| compound | symmetry | system | method | remark | formation energy [eV] |
|---|---|---|---|---|---|
| Y12Ni6Sn | Im-3, no. 204 | neutral Y vacancy, 38-atom cell, from the pure elements | PET-OMat-S (machine-learned potential) | - | 2.21 |
| BaNi4Ga6 | P-6m2, no. 187 | neutral Ni vacancy (8-fold site), 33-atom cell, from the pure elements | MACE-MPA-0 (machine-learned potential) | - | 0.80 |
| CaLa2Pt2 | P4/mbm, no. 127 | neutral Pt vacancy, 30-atom cell, from the pure elements | HSE06 | doubtful: it includes the strain energy of another functional's geometry | 2.65 |
| In2Ga2P3As | Fmm2, no. 42 | neutral As self-interstitial, 32-atom cell, from the pure elements | MACE-MPA-0+D3(BJ) (machine-learned potential) | - | 2.32 |
| HfCu4Al | F-43m, no. 216 | neutral antisite Cu on the Hf sublattice, 48-atom cell, from the pure elements | PET-OMAD-S (machine-learned potential) | - | 0.54 |
| MgIr2In | P4/mmm, no. 123 | neutral H in an interstitial position, 32-atom cell, from the pure elements | PET-OMat-S (machine-learned potential) | - | -0.08 |
| BaSn2O3 | Pnna, no. 52 | neutral Ba vacancy, 24-atom cell, from the pure elements | MACE-MPA-0 (machine-learned potential) | - | 5.42 |
| Zn8S5SeTe2 | P3m1, no. 156 | neutral antisite Se on the S sublattice (site 2 of 5), 48-atom cell, from the pure elements | PET-OMat-S (machine-learned potential) | - | 0.13 |
| Zn4Se3Te | I-42m, no. 121 | neutral antisite Zn on the Te sublattice, 32-atom cell, from the pure elements | LDA | doubtful: it includes the strain energy of another functional's geometry | 4.96 |
| Co8Ge | I4/mmm, no. 139 | neutral Co vacancy (next to 10 Co and 2 Ge), 27-atom cell, Co-rich | r2SCAN | - | 1.23 |
| Re3SnS4Te4 | R3m, no. 160 | neutral S vacancy (next to 2 Re), 24-atom cell, from the pure elements | AM05 | doubtful: it includes the strain energy of another functional's geometry | 2.90 |
| NiAgIn4 | P4/mmm, no. 123 | neutral antisite Ni on the In sublattice, 24-atom cell, from the pure elements | SevenNet-0 (machine-learned potential) | - | 0.98 |